Computed values

3C-carborundum (F-43m), phosphorus substituting for silicon, 3C polytype, charge +1, Td symmetry, atom: the defect's P, with 4 C as neighbours by r2SCAN meta-GGA → largest principal self-force constant with all other atoms frozen 30.3 eV/Å², on-site force constant along the intermediate principal axis (all other atoms fixed) 30.3 eV/Å², smallest eigenvalue of the on-site force-constant matrix with all other atoms held fixed 30.1 eV/Å²
cubic diamond (carbon), defect pair of a substitutional aluminum dopant and a substitutional boron dopant, charge 0, C3v symmetry, atom: the defect's B, with 3 C and 1 Al as neighbours by r2SCAN meta-GGA → largest principal self-force constant with all other atoms frozen 42.7 eV/Å², on-site force constant along the intermediate principal axis (all other atoms fixed) 41.9 eV/Å², smallest eigenvalue of the on-site force-constant matrix with all other atoms held fixed 30.5 eV/Å²